Compound; System; Functional; Remark; Result
(-111)-oriented monoclinic HfO2 with a hydroxylated surface holding 2.3 terminal OH, 2.3 bridged OH and 2.3 H2O per square nanometre; "N atom (in C12H33HfN4; bonded to 2 C and Hf, and to Hf of the surface) of reacted Hf(NEtMe)4 (turned into C12H33HfN4 (with H from the slab, on Hf and O)), surface coverage 0.76 nm⁻²"; r2SCAN ΔSCF on r2SCAN+rVV10 geometries; "not checked against measurements; other products may be lower"; "XPS chemical shift of N 1s referenced to N bonded to 2 C and one Hf in TEMAHf vapor -0.15 eV; initial-state N 1s binding energy shift with respect to N bound to 2 C and Hf in gaseous TEMAH 0.95 eV; final-state term ΔE_final of the N 1s binding-energy shift from N with 2 C and one Hf as nearest neighbours in Hf(NEtMe)4 vapour -1.10 eV"
(0001) surface of ruthenium with every fcc hollow occupied by one hydrogen atom; N atom (bonded to 2 C and Si) of intact adsorbed SiH3(NEt2), surface coverage 0.99 nm⁻²; r2SCAN ΔSCF on r2SCAN+rVV10 geometries; not checked against measurements; "core-level N 1s binding-energy shift (relative to N bonded to 2 C and Si in gaseous SiH3(NEt2), after adding the adsorbate-free surface's work function) -0.81 eV; initial-state part of the N 1s shift (relative to N bonded to 2 C and Si in gaseous SiH3(NEt2), after adding the adsorbate-free surface's work function) 1.78 eV; final-state (screening) part of the N 1s shift (relative to N bonded to 2 C and Si in gaseous SiH3(NEt2), after adding the adsorbate-free surface's work function) -2.59 eV"
c-BN; H at an interstitial site complexed with B-site Be, charge 0, atom: N with 3 B at 1.53 to 1.54 Å and 1 Be at 1.56 Å, 1.6 Å from the defect; r2SCAN ΔSCF; such values missed their lab check; "N 1s core-level binding energy shift from the defect-free crystal -0.70 eV; initial-state component of the nitrogen 1s XPS chemical shift, referenced to the defect-free host -0.87 eV; screening contribution to the N 1s binding-energy shift with respect to the pristine crystal 0.17 eV"
β-Si3N4 (0001) surface without adsorbates; "N atom (in C10H29N5Ta; bonded to 2 C and Ta; N-C 1.45 to 1.46 Å, N-Ta 2.06 Å; one of 2 alike) of reacted Ta(NMe2)5 (split into C8H23N4Ta (on N and Si), H (on N) and C2H6N (on Si)), surface coverage 0.67 nm⁻²"; HSE06 ΔSCF on r2SCAN+rVV10 geometries; "not checked against measurements; the surface is metastable, as it has a lower form; other products may be lower"; ΔBE(N 1s) referenced to N with 2 C neighbors and one Ta neighbor in gaseous Ta(NMe2)5, 5-atom average 1.04 eV